Simulation summary

LuCo3Be2 [P6/mmm]
functional: r2SCAN
crystallographic density Dx: 8.45 g/cm^3
E_hull (compound itself excluded from the hull): -4 meV per atom
cohesive energy: 4.58 eV atom⁻¹
density of states at the Fermi energy: 0.42 per eV per atom

NiVBr6 [R-3]
functional: r2SCAN+U+rVV10
calculated bandgap energy: 0.0 eV